Computed values

compound, symmetry, case, method, remark, thermoelectric power at 600 K and a carrier density of 1e+18 cm⁻³ [uV/K], thermoelectric power at 600 K and a carrier density of 1e+19 cm⁻³ [uV/K], thermoelectric power at 600 K and a carrier density of 1e+20 cm⁻³ [uV/K], thermoelectric power at 600 K and a carrier density of 1e+21 cm⁻³ [uV/K]
tetragonal LiBiPd2O4, P4/nmm, holes in the valence band, r2SCAN+SOC, "The undoped crystal's own electrons and holes change the coefficient by 10 μV/K or more up to 10¹⁸ per cm³ at 600 K and up to 10¹⁹ at 900 K, and the second set's often at heavier doping and lower temperature too. Those values, of which some even have their sign reversed, hang on the gap, and on giving electrons and holes the same relaxation time. r2SCAN usually makes a gap too narrow. HSE06 gives these bands a gap of 1.66 eV", 487, 376, 191, 72
tetragonal Cu6TaNbS8, P-4m2, holes in the valence band, HSE06+SOC, -, 690, 492, 299, 125